Computed values

Task: estimate the r2SCAN meta-GGA result for Rh in No. 225 (in uniaxial strain normal to (111), lateral lattice held) (remark: run without spin, though a magnetic state lies lower at the highest stress; past the first instability in r2SCAN).
Answer: distance between the Rh-Rh neighbours that the load stretches most (at 12% tensile strain) 2.906 Å, distance between the Rh-Rh neighbours that the load stretches most (at 15% tensile strain) 2.962 Å, distance between the Rh-Rh neighbours that the load stretches most (at 18% tensile strain) 3.018 Å, distance between the Rh-Rh neighbours that the load stretches most (at 21% tensile strain) 3.075 Å, distance between the Rh-Rh neighbours that the load stretches most (at 24% tensile strain) 3.132 Å and distance between the Rh-Rh neighbours that the load stretches most (at 27% tensile strain) 3.189 Å